First-principles data

## CaC2-III (C2/m, monoclinic)
the study of doping limits (r2SCAN+rVV10, against HSE06's band edges) results
higher doping limit: 2.78 eV